Computed values

* KRbLaYTe2S2 (space group P2/m, monoclinic): HSE (remark: doubtful: the cell and its end members may not have kept one structure) KRbLaYTe4–KRbLaYS4 mixing energy (P2/m endmembers as reference) 40.33 meV/atom